Calculated properties

La5Ga3 (space group P63/mcm) by r2SCAN → density 5.997 g/cm³, mean distance to the nearest neighbour 3.182 Å, lattice constant a 8.945 Å, lattice constant c 7.221 Å, mean distance from the La site to its first shell of neighbours 3.280 Å
C8H18N2Te4 (space group C2/m) by ωB97X → computed smallest direct gap 5.402 eV
Pt₂CoAl₃ (space group P4/mmm, no. 123), constrained to the Rh₂CoAl₃ lattice by PBEsol → computed band gap 0.00 eV
NbAg (space group P4/mmm, no. 123) by AM05 → density of states within about 0.2 eV of the Fermi level 0.899 states/eV per atom, mean Fermi velocity 5.521 10⁵ m/s
Fe₃Pt₂PdNi₆ (space group Pmm2, no. 25) by SevenNet-l3i5 (machine-learned potential) → volume 12.4 Å³/atom
Fe4IrCuGe2 (space group P-4m2) by MACE-MPA-0 (machine-learned potential) → bulk modulus 155 GPa
CaCu₄Sb₂ (space group P4₂/mnm, no. 136) by rev-vdW-DF2 (remark: doubtful: it includes the strain energy of another functional's geometry) → energy of formation -0.23 eV/atom
RhZn₂Ga (space group P2₁/m, no. 11), -1% biaxial strain parallel to (001) by PBEsol → density of states within about 0.2 eV of the Fermi level 0.385 states/eV per atom, energy relative to the unstrained cell 2.480 meV/atom, mean in-plane stress, positive in tension -2.573 GPa
CuC₂N₃ (space group Cmcm, no. 63), shear strain of +1.2% between the [001] and [100] directions by r2SCAN+D3(BJ) → mean distance to the nearest neighbour 1.293 Å, shortest distance from Cu to its first shell of neighbours 1.797 Å, longest distance from Cu to its first shell of neighbours 1.797 Å
Ba₂UCuO₆ (space group I4/mmm, no. 139) by PBEsol → computed band gap 0.33 eV
Zr₃As₄ (space group I4̄3d, no. 220) by MS0 (remark: doubtful: it includes the strain energy of another functional's geometry) → energy of formation -1.01 eV/atom
LaLuAl₂O₆ (space group P3̄m1, no. 164), at 5 GPa by PBEsol → volume 12.0 Å³/atom
Au2Ga2Se3S (space group Fmm2) by HSE06 → computed band gap 1.56 eV
Ag₂CuSiTe₄ (space group I4̄2m, no. 121) by MACE-MPA-0 (machine-learned potential) (remark: without LO-TO splitting) → top optical phonon 302 cm-1
C₁₄H₆Mn₂O₆ (space group P1̄, no. 2), at 6 GPa by DD-r2SCANH → computed band gap 5.13 eV
CaCuTe₂ (space group P4/mmm, no. 123), constrained to the CaAgTe₂ lattice by r2SCAN → density of states within about 0.2 eV of the Fermi level 0.613 states/eV per atom, mean Fermi velocity 4.283 10⁵ m/s
Y₂W (space group I4/mmm, no. 139), at 2 GPa by r2SCAN → lowest optical phonon at the zone centre (negative if imaginary) 100.5 cm⁻¹
MgPb₃S₃Se (space group R3m, no. 160) by r2SCAN → onset of strong absorption (10 per μm) 2.345 eV, reflectance at 589 nm 38.34 %, refractive index at 589 nm 4.235, extinction coefficient at 589 nm 0.262, refractive index at 193 nm 1.187, extinction coefficient at 193 nm 1.601
SrIn₂CdCl₆ (space group R3, no. 146) by PBEsol → energy of formation -1.37 eV/atom
Ir₂CoNiAl₄ (space group P4mm, no. 99) by AM05 → net moment 0.06 μB/atom
Ba₂Mg₃Sb₂O₂ (space group I4/mmm, no. 139) by GW (G0W0 from r2SCAN) → computed band gap 1.80 eV
TiWPtCu (space group Pm, no. 6) by PBEsol → density of states within about 0.2 eV of the Fermi level 0.645 states/eV per atom
As₂SO₂ (space group C2, no. 5) by HSE06+D3 → volume 20.3 Å³/atom
K4Au2PBi (space group Amm2) by r2SCAN → mean electron mass 0.38 m_e
C₂H₁₂Ga₂N₂ (space group P2₁/c, no. 14), shear strain of +1.5% between the [001] and [010] directions by HSE06+D3 → computed band gap 6.06 eV
Hf₄Pt₄BiSb₃ (space group Fmm2, no. 42) by MACE-MPA-0 (machine-learned potential) (remark: doubtful: it includes the strain energy of another functional's geometry) → energy of formation -0.68 eV/atom
Ti2Ru2CoCuAl2 (space group I-4) by MACE-MPA-0 (machine-learned potential) → energy of formation -0.62 eV/atom
LaCoC2 (space group P41), on the lattice of LaRuC2 by BLYP (remark: doubtful: the gap is so narrow that the bands may be crossed or inverted) → computed band gap 0.04 eV
Cd4ZnSe5 (space group I-4) by HSE06 → computed band gap 1.62 eV
Nb3Al4 (space group Immm) by SevenNet-0 (machine-learned potential) (remark: doubtful: it relaxed to a cell whose proportions differ from the given one's by over 8%) → shear modulus (Hill average) 17.21 GPa, Young's modulus (Hill average) 49.35 GPa, Poisson's ratio (Hill average) 0.434, longitudinal speed of sound in a polycrystal 5.208 km/s, transverse speed of sound in a polycrystal 1.776 km/s, elastic Debye temperature 234.7 K
BaHfBi2O8 (space group C2/m) by r2SCAN (remark: doubtful: two programs disagree under PBEsol) → mean electron mass 0.32 m_e
CsRb2IrO4 (space group I-4m2) by LAK → net moment 0.25 μB/atom